Calculated properties

crystal  space group  method  width of hyperbolic range [eV]  mean interband ε2 from 800 to 2500 nm
Y2Au3Zn6  P-62m  r²SCAN  0.00  57
RuSn6Bi2  P-62m  r²SCAN+rVV10  0.00  62
FeNiZn2  P4/mmm  r²SCAN  0.00  28
BiIn2SnSe4  P2/m  r²SCAN+rVV10  0.00  21
La2Cu5Si3  Ibam  r²SCAN  0.00  36
BaCa2Zn3  P4/mmm  r²SCAN  0.00  29
AuZn2  Cmcm  r²SCAN  0.00  31
LaPt3Si2  C2/m  r²SCAN  0.00  49